TiWN2 (titanium tungsten nitride) (P3m1, #156), neutral W vacancy defect (VW) (site 2 of 2), 32-atom cell, from the pure elements by PBEsol -> formation energy 2.00 eV
La6As2P3S (C2/m, #12), neutral As antisite on the P site (AsP) (site 2 of 2), 36-atom cell, from the pure elements by rMS-RPBEl (remark: doubtful: it includes the strain energy of another functional's geometry) -> formation energy 0.07 eV
CaMg6Cu6 intermetallic (C2/m, #12), neutral Cu vacancy defect (VCu) (site 2 of 2), 26-atom cell, from the pure elements by PBEsol -> formation energy 1.18 eV
Ta2CSi (P6_3/mmc, #194), neutral Ta self-interstitial (Ta_i), 32-atom cell, from the pure elements by MACE-MPA-0 (machine-learned potential) -> formation energy 1.96 eV
InMn2GaO6 (R3), neutral In vacancy, 40-atom cell, from the pure elements by r²SCAN -> formation energy 3.68 eV
LaVNiP2 (lanthanum vanadium nickel phosphide) (I-4m2, #119), neutral P vacancy defect (Va_P), 25-atom cell, from the pure elements by PBEsol -> formation energy 3.58 eV
Y4AsSe3 (Cmmm, #65), neutral Se vacancy defect (VSe) (site 2 of 2), 32-atom cell, from the pure elements by r2SCAN+SOC (remark: doubtful: it includes the strain energy of another functional's geometry) -> formation energy 4.42 eV
La8PtGe5 (lanthanum platinum germanide) (I-4, #82), neutral Ge vacancy defect (VGe) (site 2 of 2), 28-atom cell, from the pure elements by MS0 (remark: doubtful: it includes the strain energy of another functional's geometry) -> formation energy 2.25 eV
Co2GaGe2 (cobalt gallium germanide) (P-3m1, #164), neutral Ga self-interstitial (Ga_i), 30-atom cell, from the pure elements by SevenNet-0 (machine-learned potential) -> formation energy 1.99 eV
MgFe2 intermetallic (Fd-3m, #227), neutral Mg vacancy defect (VMg), 24-atom cell, Mg-rich by r²SCAN -> formation energy 2.42 eV
Pb3SSe2 (C2/c, #15), neutral Se self-interstitial (Se_i), 36-atom cell, from the pure elements by r2SCAN+rVV10 -> formation energy 1.67 eV
ZrFe3Ge2 (zirconium iron germanide) (P6_3/mmc, #194), neutral Fe vacancy defect (VFe) (14-fold site), 36-atom cell, from the pure elements by PBEsol -> formation energy 1.72 eV